DFT results

At the PBEsol level, the band of the twist of CH2 bonded to C and N (mixed with the rock of CH3 bonded to C; the lower in wavenumber of 2 such; one mode per cell) at the reacting site before the step (O)2Hf(NEtMe)2* + H2O → (O)2Hf(NEtMe)(OH)* + HNEtMe (earlier: Hf(NEtMe)4 binds at O-H and loses NEtMe as HNEtMe, then the grafted group loses NEtMe as HNEtMe to another O-H) on amorphous SiO2 with a surface OH density of 4.1 nm⁻² (cell area 1.5 nm²) (remark: not checked against measurements; one small patch, and a learned potential made the glass; rough, from few k-points) shows a sum of the two in-plane components of the infrared intensity per cell of 1.9 km/mol.
According to rev-vdW-DF2, the band of the rock of NH2 bonded to Hf (one mode per cell) at the reacting site after the step N-Hf(NH2)(NEtMe)2* + NH3 → N-Hf(NH2)2(NEtMe)* + HNEtMe (earlier: Hf(NEtMe)4 binds at N-H and loses NEtMe as HNEtMe, then NH3 replaces the grafted group's NEtMe with NH2, releasing HNEtMe) on β-Si3N4(0001) with 6.0 NH2/nm² and 6.0 NH/nm² (cell area 1.5 nm²) (remark: not checked against measurements; the product may have lower forms; less sure, as it couples to atoms that were held) has a per-cell infrared absorption intensity for light polarized normal to the surface of 1.3 km/mol.
According to PBEsol, the band of the Si-O stretch of OH bonded to Si (one mode per cell) on Si(111) with a full monolayer of OH groups in on-top sites (cell area 1.2 nm²) (remark: not checked against measurements; an idealized termination; rough, from few k-points) has a sum of the two in-plane components of the infrared intensity per cell of 63 km/mol.